Crystal, Space group, System, Method, Surface formation energy [J/m²]
ordered Mg₀.₂Zn₀.₈Se(10-10) surface, #156, -, r2SCAN+rVV10, 0.51
ZnCd₂O₃(132) surface, #44, -, r²SCAN, 0.95
Cu₄Pd₈La(310) surface, #139, -, r²SCAN, 1.60
Al4SnO8, C2/m, (20-1) surface, r²SCAN, 0.99